wurtzite gallium mononitride, complex of an interstitial F atom and a substitutional In impurity at the Ga site (F$_{\mathrm{i}}$–In$_{\mathrm{Ga}}$), charge 0, spin 1/2, about C1 symmetry, nucleus: F with 2 Ga at 1.86 to 2.01 Å, part of the defect, 2.19 Å from the atom with the most spin by PBEsol on HSE06 geometries (remark: this charge is never the stable one; in a test radical the isotropic part was over 25% off the all-electron value) -> a$_{iso}$(¹⁹F) 204 MHz, axial component b of the fluorine-19 hyperfine interaction (A∥ = a$_{iso}$ + 2b) 154 MHz
amorphous hydrogenated silicon with 10 at.% hydrogen content (simulated as H$_{12}$Si$_{108}$), reaction Si-H + HBr → Si-Br + H2 of one molecule with one Si-H bond, lowest of all such bonds tested by r²SCAN+rVV10 (remark: this method missed its lab check on reaction energies; a learned potential made the glass; some cells of the glass have a lower form) -> reaction energy ΔE (from the isolated molecule and bare glass, byproduct released as gas, negative if favorable) -0.99 eV
a Si dangling bond (backed by two N and one O) near the interface of Si2N2O on Si(001), 3.5 Å into the amorphous Si2N2O from interface 1, total charge 0, reaction: Si• + HF → Si-F + H by RPBE (remark: one path at one site in one model; an end point may not be fully relaxed; not checked against measurements) -> ΔE of reaction, isolated reactants to isolated products -0.22 eV
SiO$_2$(101) (α-cristobalite, 4.9 single silanols/nm²), band of the Si-O stretch of OH bonded to Si (2 modes per cell) at the reacting site after the step Hf-O-H* + SiH(NMe2)3 → Hf-O-SiH(NMe2)2* + HNMe2 (earlier: HfCl4 binds at O-H and loses Cl as HCl, then H2O replaces the grafted group's Cl with OH, releasing HCl (three times)), supercell cross-section 1.6 nm² by r²SCAN+rVV10 (remark: not checked against measurements; the product may have lower forms) -> I$_{IR}$ per cell (E ⊥ surface) 93 km/mol